First-principles data

Nb15Co in Cmmm, +1.6% uniaxial strain along [010] by MGGAC => calculated band gap 0.00 eV
Zr<sub>2</sub>Ni<sub>4</sub>ZnAl in P-3m1 by HSE06 hybrid DFT => calculated band gap 0.00 eV
Bi<sub>3</sub>S<sub>3</sub>O<sub>2</sub> in I4/mmm, under an applied pressure of 2 GPa by HSE06+D3 => calculated band gap 0.67 eV
PbHgSSe in P3m1 by HSEsol => calculated band gap 1.12 eV
LuHOSe in P2<sub>1</sub>/m by HSE06 hybrid DFT => calculated band gap 3.18 eV
LaLuS<sub>3</sub> in Pnma by HSE06 hybrid DFT => calculated band gap 3.39 eV
Mg2GaAl3O8 in R3m, +2.4% biaxial strain in the (10-10) plane, other dimensions held by mBJ => calculated band gap 5.26 eV
Ta2Si in I4/mcm, +1.6% uniaxial strain along [110] by HSE06 hybrid DFT => calculated band gap 0.00 eV; vs experimental value: unstrained Ta2Si (I4/mcm): band gap 0 eV (metallic, no gap)
AgCu3 in C2/m, -1.2% biaxial strain in the (001) plane by HSE06 hybrid DFT => calculated band gap 0.00 eV
Nb2Ir3Ru3 in P-3m1 by MS1 => calculated band gap 0.00 eV
BaCoC<sub>2</sub>O<sub>6</sub> in R-3m, in the ferromagnetic phase by r²SCAN+rVV10 (remark: doubtful: the cells may be in different spin or electronic states, so their differences needn't come from the stated change) => calculated band gap 0.00 eV
Mo<sub>4</sub>CoGaS<sub>8</sub> in F-43m by PBEsol+DMFT => calculated band gap 0.00 eV
Ca3MgC6 in Pm by optB88-vdW => calculated band gap 1.16 eV
FeV<sub>2</sub>S<sub>6</sub> in C2/m, uniaxial [010] strain of -1% by rev-vdW-DF2 => calculated band gap 0.00 eV
K<sub>3</sub>MnCl<sub>5</sub> in I4/mcm by HISS => calculated band gap 6.06 eV
Ru<sub>3</sub>CoAgAl<sub>4</sub> in Fmm2, +3.6% biaxial strain parallel to (001) by HSE06 hybrid DFT => calculated band gap 0.00 eV
MgCu2SiSSe3 in Cm, Cm order with 50% unlike pairs by GW (G0W0 from HSE06) => calculated band gap 2.03 eV
Rb2MgIBr3 in Immm, at 3 GPa by M05-2X => calculated band gap 7.31 eV
HfSn3S6Se2 in P3m1, -3% biaxial strain in the (10-10) plane by HSE06+D3 => calculated band gap 0.86 eV
orthorhombic indium(III) tungstate by HSE06 hybrid DFT => calculated band gap 6.15 eV
Mg<sub>2</sub>LaTaO<sub>6</sub> in C2/m by SCAN => calculated band gap 3.65 eV
strontium pyroniobate in Cmc2<sub>1</sub>, uniaxial [001] strain of -2.4% by HSE06 hybrid DFT => calculated band gap 4.05 eV; vs experimental value: unstrained Sr2Nb2O7 (layered perovskite, Cmc21): band gap 3.9 eV
Ho<sub>2</sub>CN<sub>2</sub>O<sub>2</sub> in P-3m1, under an applied pressure of 20 GPa by HSE06 hybrid DFT (remark: doubtful: the cells may be in different spin or electronic states, so their differences needn't come from the stated change) => calculated band gap 5.01 eV
Ba<sub>2</sub>SrCaSe<sub>3</sub>S in P1 by DFT (PBEsol) => calculated band gap 1.80 eV
Pd<sub>9</sub>AgBi<sub>2</sub> in P4/mmm, under an applied pressure of 8 GPa by DFT (PBEsol) => calculated band gap 0.00 eV
carbon dioxide in R-3m by DD-r²SCANH => calculated band gap 12.03 eV
K<sub>3</sub>NaAu<sub>2</sub>As<sub>2</sub> in Pm by r2SCAN meta-GGA => calculated band gap 1.03 eV
La<sub>2</sub>BiTe in Cmme, +1.5% biaxial strain parallel to (001) by BEEF-vdW => calculated band gap 0.00 eV
manganese(II) telluride in P4/nmm, with the lattice vectors of CoTe by r²SCAN+rVV10 => calculated band gap 0.00 eV; vs experimental value: unstrained MnTe (NiAs type, P63/mmc): optical gap 1.3 eV (bulk, p-d transition)
ScPtCuSn in F-43m by r2SCAN meta-GGA => calculated band gap 0.00 eV
In<sub>4</sub>Al<sub>2</sub>N<sub>3</sub>Sb<sub>3</sub> in P3m1, with the lattice vectors of In<sub>4</sub>Al<sub>2</sub>N<sub>3</sub>As<sub>3</sub> by LAK => calculated band gap 0.00 eV
Ba<sub>6</sub>Zn<sub>2</sub>GaIn<sub>3</sub> in Immm by HSE06 hybrid DFT => calculated band gap 0.00 eV